{"formula": "ordered Sn0.25Ge0.75O2", "sg": "P2", "case": "+2% [001] uniaxial strain, lateral dimensions fixed", "xc": "DFT-r2SCAN", "total energy per atom referenced to zero strain [meV per atom]": 4.982, "uniaxial stress σ (positive in tension) [GPa]": 8.604}
{"formula": "W2Mo2S3Te5", "sg": "Pm", "xc": "DFT-r2SCAN", "remark": "doubtful: it includes the strain energy of another functional's geometry", "E_f [eV/atom]": -0.4}